DFT results

Task: estimate the r2SCAN result for an O atom (bonded to 2 In and 1 Ga; 3.69 Å from the defect) at an O vacancy with one H 2.4 Å away (charge -1; as H on metal; the missing O was bonded to 1 In, 1 Ga and 2 Zn; the metals nearest to the vacant site are In at 1.7 Å, In at 1.9 Å, Ga at 2.5 Å, In at 2.5 Å and In at 3.4 Å) in a-InGaZnO (In:Ga:Zn = 3:2:1) (remark: not checked against measurements; a learned potential made the glass; it may ionize in a larger cell; metals trap two of the electrons, and in HSE06 such forms are almost never as stable as charge +1; without the cell's charged background, about 0.2 eV higher per unit of positive charge; with the core hole its sign may differ).
Answer: initial-state O 1s binding-energy shift (relative to its element's mean in the defect-free film) 0.12 eV and initial-state O 1s binding-energy shift (relative to the same atom without the defect) -0.04 eV

Task: estimate the r2SCAN result for an O atom (bonded to 1 Ga and 2 Zn; 3.08 Å from the defect) at an O vacancy holding one H (charge -1; as H on metal; the missing O was bonded to 1 Ga and 3 Zn; nearest metals Ga at 1.7 Å, Zn at 1.8 Å, Zn at 2.3 Å, Zn at 2.6 Å and Zn at 3.1 Å) in amorphous GaZnO_x (Ga/Zn = 1/5) (remark: not checked against measurements; a learned potential made the glass; it may ionize in a larger cell; metals trap two of the electrons, and in HSE06 such forms are almost never as stable as charge +1; without the cell's charged background, about 0.2 eV higher per unit of positive charge; with the core hole its sign may differ).
Answer: initial-state O 1s binding-energy shift (relative to its element's mean in the defect-free film) -0.22 eV and initial-state O 1s binding-energy shift (relative to the same atom without the defect) 0.08 eV

Task: estimate the r2SCAN result for an O atom (bonded to 1 In and 3 Ga; to 1 In and 2 Ga without the defect; 1.59 Å from the defect) at an O vacancy (charge +2; the missing O was bonded to 2 In and 2 Ga; nearest metals In at 1.8 Å, Ga at 2.1 Å, In at 2.2 Å, Ga at 2.6 Å and Ga at 3.4 Å) in amorphous InGaO_x (In/Ga = 2/1) (remark: not checked against measurements; a learned potential made the glass; includes a lasting rearrangement of the glass; without the cell's charged background, about 0.2 eV higher per unit of positive charge; with the core hole its sign may differ).
Answer: initial-state O 1s binding-energy shift (relative to its element's mean in the defect-free film) 0.51 eV and initial-state O 1s binding-energy shift (relative to the same atom without the defect) 0.35 eV

Q: What does r2SCAN give for an O atom (bonded to 2 In and 1 Zn; to 3 In and 1 Zn without the defect; 3.16 Å from the defect) at interstitial H (charge -1; as H on metal; nearest metals In at 1.8 Å, Zn at 1.9 Å, In at 2.8 Å, Zn at 2.9 Å and In at 2.9 Å) in amorphous In-Zn oxide (In:Zn = 5:1) (remark: not checked against measurements; a learned potential made the glass; usually not the lowest form at this charge; without the cell's charged background, about 0.2 eV higher per unit of positive charge; with the core hole its sign may differ)?
A: The initial-state O 1s binding-energy shift (relative to its element's mean in the defect-free film) is -0.08 eV and the initial-state O 1s binding-energy shift (relative to the same atom without the defect) is -0.05 eV.

Q: What does r2SCAN give for an O atom (bonded to 3 In and 1 Ga; 3.18 Å from the defect) at an O vacancy (charge 0; the missing O was bonded to 2 Ga; nearest metals Ga at 1.6 Å, Ga at 1.7 Å, Ga at 2.6 Å, In at 3.3 Å and In at 3.5 Å) in amorphous InGaO_x (In/Ga = 1/2) (remark: not checked against measurements; a learned potential made the glass; with the core hole its sign may differ)?
A: The initial-state O 1s binding-energy shift (relative to its element's mean in the defect-free film) is -0.24 eV and the initial-state O 1s binding-energy shift (relative to the same atom without the defect) is -0.10 eV.

Q: What does r2SCAN give for an O atom (bonded to 2 In and 1 Ga; to 2 In, 1 Ga and 1 Zn without the defect; 2.29 Å from the defect) at an O vacancy (charge +2; the missing O was bonded to 1 In and 2 Ga; nearest metals Ga at 2.1 Å, Ga at 2.2 Å, In at 2.8 Å, In at 3.4 Å and In at 3.5 Å) in amorphous In-Ga-Zn oxide (In:Ga:Zn = 3:1:1) (remark: not checked against measurements; a learned potential made the glass; without the cell's charged background, about 0.2 eV higher per unit of positive charge; with the core hole its sign may differ)?
A: The initial-state O 1s binding-energy shift (relative to its element's mean in the defect-free film) is -0.24 eV and the initial-state O 1s binding-energy shift (relative to the same atom without the defect) is 0.14 eV.

Task: estimate the r2SCAN result for an O atom (bonded to 3 Ga; to 4 Ga without the defect; 3.97 Å from the defect) at interstitial H (charge +1; as a hydroxyl; nearest metals Ga at 2.4 Å, Ga at 2.5 Å, Ga at 2.7 Å, Ga at 3.0 Å and Ga at 3.5 Å) in amorphous Ga2O3 (remark: not checked against measurements; a learned potential made the glass; includes a lasting rearrangement of the glass; without the cell's charged background, about 0.2 eV higher per unit of positive charge; with the core hole its sign may differ).
Answer: initial-state O 1s binding-energy shift (relative to its element's mean in the defect-free film) 0.43 eV and initial-state O 1s binding-energy shift (relative to the same atom without the defect) 0.32 eV

Task: estimate the r2SCAN result for an O atom (bonded to 2 In and 2 Ga; 3.11 Å from the defect) at an O vacancy (charge 0; the missing O was bonded to 2 Ga and 1 Zn; nearest metals Ga at 1.6 Å, Ga at 1.7 Å, Zn at 2.7 Å, Ga at 3.4 Å and Zn at 3.5 Å) in a-InGaZnO (In:Ga:Zn = 2:3:1) (remark: not checked against measurements; a learned potential made the glass; with the core hole its sign may differ).
Answer: initial-state O 1s binding-energy shift (relative to its element's mean in the defect-free film) 0.63 eV and initial-state O 1s binding-energy shift (relative to the same atom without the defect) -0.13 eV

Task: estimate the r2SCAN result for an O atom (bonded to 3 Ga and 1 Zn; 3.20 Å from the defect) at interstitial H (charge -1; as H on metal; nearest metals Ga at 1.6 Å, Ga at 1.6 Å, Ga at 2.5 Å, Ga at 3.1 Å and Ga at 3.3 Å) in a-InGaZnO (In:Ga:Zn = 1:4:1) (remark: not checked against measurements; a learned potential made the glass; usually not the lowest form at this charge; includes a lasting rearrangement of the glass; without the cell's charged background, about 0.2 eV higher per unit of positive charge; with the core hole its sign may differ).
Answer: initial-state O 1s binding-energy shift (relative to its element's mean in the defect-free film) 0.24 eV and initial-state O 1s binding-energy shift (relative to the same atom without the defect) -0.08 eV

Q: What does r2SCAN give for an O atom (bonded to 2 Ga and 1 Zn; 3.20 Å from the defect) at interstitial H (charge +1; as a hydroxyl; nearest metals Zn at 2.3 Å, Ga at 2.4 Å, Ga at 2.9 Å, Zn at 3.0 Å and Ga at 3.1 Å) in amorphous GaZnO_x (Ga/Zn = 2/1) (remark: not checked against measurements; a learned potential made the glass; includes a lasting rearrangement of the glass; without the cell's charged background, about 0.2 eV higher per unit of positive charge; with the core hole its sign may differ)?
A: The initial-state O 1s binding-energy shift (relative to its element's mean in the defect-free film) is 0.45 eV and the initial-state O 1s binding-energy shift (relative to the same atom without the defect) is -0.04 eV.

Task: estimate the r2SCAN result for an O atom (bonded to 1 In and 3 Zn; to 1 In, 1 Ga and 2 Zn without the defect; 3.60 Å from the defect) at an O vacancy (charge 0; the missing O was bonded to 2 Ga and 1 Zn; nearest metals Ga at 1.0 Å, Ga at 2.0 Å, Zn at 2.4 Å, Zn at 3.1 Å and Zn at 3.6 Å) in a-InGaZnO (In:Ga:Zn = 1:3:6) (remark: not checked against measurements; a learned potential made the glass; with the core hole its sign may differ).
Answer: initial-state O 1s binding-energy shift (relative to its element's mean in the defect-free film) -0.09 eV and initial-state O 1s binding-energy shift (relative to the same atom without the defect) -0.51 eV

Q: What does r2SCAN give for an O atom (bonded to 2 In and 1 Zn; 3.94 Å from the defect) at an O vacancy (charge +2; the missing O was bonded to 2 In and 2 Zn; nearest metals Zn at 2.2 Å, In at 2.5 Å, In at 2.6 Å, Zn at 2.7 Å and Zn at 3.1 Å) in amorphous In-Zn oxide (In:Zn = 1:2) (remark: not checked against measurements; a learned potential made the glass; without the cell's charged background, about 0.2 eV higher per unit of positive charge; with the core hole its sign may differ)?
A: The initial-state O 1s binding-energy shift (relative to its element's mean in the defect-free film) is 0.44 eV and the initial-state O 1s binding-energy shift (relative to the same atom without the defect) is 0.10 eV.

Task: estimate the r2SCAN result for an O atom (bonded to 1 In, 1 Ga and 2 Zn; 3.27 Å from the defect) at an O vacancy (charge 0; the missing O was bonded to 3 In; nearest metals In at 1.7 Å, In at 2.1 Å, In at 2.5 Å, In at 3.1 Å and In at 3.1 Å) in a-InGaZnO (In:Ga:Zn = 4:1:1) (remark: not checked against measurements; a learned potential made the glass; it may ionize in a larger cell; with the core hole its sign may differ).
Answer: initial-state O 1s binding-energy shift (relative to its element's mean in the defect-free film) 0.70 eV and initial-state O 1s binding-energy shift (relative to the same atom without the defect) 0.02 eV

Q: What does r2SCAN give for an O atom (bonded to 1 In and 2 Zn; 3.74 Å from the defect) at an O vacancy with one H 3.6 Å away (charge -1; as H on metal; the missing O was bonded to 1 In, 2 Ga and 1 Zn; the metals nearest to the vacant site are Ga at 1.3 Å, In at 1.7 Å, Zn at 2.7 Å, Ga at 3.1 Å and Zn at 3.3 Å) in a-InGaZnO (In:Ga:Zn = 2:1:3) (remark: not checked against measurements; a learned potential made the glass; metals trap two of the electrons, and in HSE06 such forms are almost never as stable as charge +1; without the cell's charged background, about 0.2 eV higher per unit of positive charge; with the core hole its sign may differ)?
A: The initial-state O 1s binding-energy shift (relative to its element's mean in the defect-free film) is -0.64 eV and the initial-state O 1s binding-energy shift (relative to the same atom without the defect) is 0.21 eV.

Task: estimate the r2SCAN result for an O atom (bonded to 1 Ga and 2 Zn; 3.75 Å from the defect) at an O vacancy (charge +2; the missing O was bonded to 3 Zn; nearest metals Zn at 2.1 Å, Zn at 2.7 Å, Zn at 2.7 Å, Ga at 3.2 Å and Zn at 3.3 Å) in amorphous GaZnO_x (Ga/Zn = 1/2) (remark: not checked against measurements; a learned potential made the glass; includes a lasting rearrangement of the glass; without the cell's charged background, about 0.2 eV higher per unit of positive charge; with the core hole its sign may differ).
Answer: initial-state O 1s binding-energy shift (relative to its element's mean in the defect-free film) -0.59 eV and initial-state O 1s binding-energy shift (relative to the same atom without the defect) -0.51 eV

Task: estimate the r2SCAN result for an O atom (bonded to 3 In; 3.56 Å from the defect) at an O vacancy (charge 0; the missing O was bonded to 2 In and 1 Ga; nearest metals Ga at 1.5 Å, In at 1.6 Å, In at 2.3 Å, In at 3.2 Å and In at 3.5 Å) in amorphous In-Ga-Zn oxide (In:Ga:Zn = 10:1:1) (remark: not checked against measurements; a learned potential made the glass; with the core hole its sign may differ).
Answer: initial-state O 1s binding-energy shift (relative to its element's mean in the defect-free film) 0.05 eV and initial-state O 1s binding-energy shift (relative to the same atom without the defect) 0.17 eV